Computed values

Task: estimate the r2SCAN+D3(BJ) result for CSe (space group Pnma).
Answer: electron effective mass 1.06 m_e

Q: What does r2SCAN+D3(BJ) give for C10H12N4O5Te (space group P1) (remark: doubtful)?
A: The electron effective mass is 3.52 m_e.

Q: What does r2SCAN+D3(BJ) give for lutetium sulfide (space group #166) (ε_biax = -1% in the (0001) plane)?
A: The electron effective mass is 0.56 m_e.

Q: What does r2SCAN+D3(BJ) give for β-vanadium pentoxide (under uniaxial strain of +3% in the [010] direction, other dimensions fixed) (remark: doubtful: the result may have an error that comes from the set-up or the analysis)?
A: The electron effective mass is 1.20 m_e.

Q: What does PBEsol give for CsKIn2F6 (space group R3) (remark: doubtful)?
A: The electron effective mass is 0.67 m_e.

Q: What does r2SCAN-L give for cadmium metaborate (space group #66)?
A: The electron effective mass is 0.51 m_e.

Task: estimate the HSE06 result for brannerite-type zinc metavanadate (space group #12).
Answer: electron effective mass 1.57 m_e

Task: estimate the r2SCAN+D3(BJ) result for C2H3AgClN (space group P21/m) (at 3 GPa) (remark: doubtful).
Answer: electron effective mass 1.66 m_e

Q: What does HSE06+D3 give for SbH₄Br (space group #129)?
A: The electron effective mass is 0.47 m_e.

Task: estimate the r2SCAN result for YScGa2O6 (space group P-3).
Answer: electron effective mass 0.41 m_e

Q: What does r2SCAN-L give for Al4SiC4 (space group P63mc) (at 4.5 GPa)?
A: The electron effective mass is 0.34 m_e.

Task: estimate the LDA result for YInSe3 (space group R3m).
Answer: electron effective mass 0.19 m_e